Crystal	Symmetry	Method	Remark	Formation energy [eV/atom]
Hg₂AgF₃	P3̄m1	PBEsol	-	-0.9
Ga7P4As3	R3m	PET-OMat-S (machine-learned potential)	-	-0.4
NaInClBr	Amm2	PET-OMAD-S (machine-learned potential)	doubtful: it includes the strain energy of another functional's geometry	-1.2
CsCdIBr₂	P4/mmm	PBE	-	-1.2
NaAuSe	P4/nmm	PBE	-	-0.5
Nb₂Cd₃Sb₄	P4̄3m	PBEsol	-	0.3
Ta₂Se₈I	I422	PBE	-	-0.6
RuRh	Cmmm	revPBE	doubtful: it includes the strain energy of another functional's geometry	0.4
ZrZn2In	P4/mmm	PBEsol	-	-0.3
In₂TeP	R3̄m	PBE	-	-0.2
BaAg₄PSb	R3m	PBEsol	-	-0.3
BaCu₂Se₂	I4/mmm	PBE	-	-0.9